Computed values

HISS+SOC run on Ga2ZnGeO6 in R3 finished: m_e* = 0.30 mₑ